DFT (PBEsol) run on Sc2CoGa2Al10 (space group P4/mmm) finished: computed electronic band gap = 0.00 eV